Calculations on Mn2CoPd [P4/mmm] (+2% uniaxial strain along [001], other dimensions held) with LDA yield an electronic DOS in a window of about ±0.2 eV centered on the Fermi energy of 0.667 states/eV per atom, an average electron speed at the Fermi level of 3.041 10⁵ m/s, a spin polarization near the Fermi level of 40.05 % and a largest atomic spin magnetic moment of 3.408 μ_B.
Calculations on Sn8SiC [Imm2] with PBE yield an electronic DOS in a window of about ±0.2 eV centered on the Fermi energy of 0.231 states/eV per atom.
Calculations on As3Ga2NSc2 [I4/mmm] with PBEsol+SOC yield an electronic DOS in a window of about ±0.2 eV centered on the Fermi energy of 0.189 states/eV per atom.
Calculations on RhY2Zn [P4/mmm] ((001) biaxial strain, ε = +1.5%) with PBEsol (remark: doubtful) yield an electronic DOS in a window of about ±0.2 eV centered on the Fermi energy of 0.732 states/eV per atom and an average electron speed at the Fermi level of 4.396 10⁵ m/s.
Calculations on Cr3MnSi4 [R3] ((0001) biaxial strain, ε = +1.6%) with LAK yield an electronic DOS in a window of about ±0.2 eV centered on the Fermi energy of 0.507 states/eV per atom, a spin polarization near the Fermi level of 14.50 % and a largest atomic spin magnetic moment of 2.121 μ_B.
With revTPSS, we obtain for AgCuIn2Pt4 [P4/mmm] an electronic DOS in a window of about ±0.2 eV centered on the Fermi energy of 0.238 states/eV per atom.
Calculations on a two-dimensional (2D) nanosheet of SSeTi with PBE (remark: doubtful) yield an electronic DOS in a window of about ±0.2 eV centered on the Fermi energy of 0.201 states/eV per atom.
Calculations on ScSe [Fm-3m] (at the lattice parameters of YSe) with PW91 yield an electronic DOS in a window of about ±0.2 eV centered on the Fermi energy of 0.847 states/eV per atom and an average electron speed at the Fermi level of 5.022 10⁵ m/s.
Calculations on SbNbSe4 [P-6m2] with rVV10 yield an electronic DOS in a window of about ±0.2 eV centered on the Fermi energy of 0.828 states/eV per atom, a G_Hill of 9.26 GPa, a Hill Young's modulus E_H of 25.70 GPa, a stiffness matrix element C11 of 94.13 GPa, a stiffness matrix element C12 of 37.31 GPa and a stiffness matrix element C13 of 18.60 GPa.
Calculations on perovskite-type BGdRh3 (applied [110]–[001] shear of +4.5%) with LDA yield an electronic DOS in a window of about ±0.2 eV centered on the Fermi energy of 0.668 states/eV per atom, a spin polarization near the Fermi level of -0.18 % and a largest atomic spin magnetic moment of 7.082 μ_B.
With PBE, we obtain for SiTi [Cmmm] (input structure: Amm2 (No. 38)) an electronic DOS in a window of about ±0.2 eV centered on the Fermi energy of 0.543 states/eV per atom.
With PW91, we obtain for NiPtRuSi6 [P3m1] an electronic DOS in a window of about ±0.2 eV centered on the Fermi energy of 0.274 states/eV per atom.